Computed values

Task: estimate the r2SCAN+rVV10 result for the reaction B-C + CH3OH → B-OCH3 + H-C of one molecule with one B-C bond in SiBCN (amorphous, 8 at% H, model formula Si28B24N54C8H10) (at one 1.55 Å bond picked as typical, with the attacked B bonded to 2 N and 1 C, and the leaving C to 2 B and 2 Si at angles of 99°, 111° and 118° to the bond, with the molecule beside it, before it reacts) (remark: the glass is a bond-switching model).
Answer: Bader charge on B at the site of attack 2.18 e, Bader charge on the leaving C atom -2.74 e, net atomic charge of the molecule's O from Bader analysis -1.20 e and q_Bader(transferred H) 0.62 e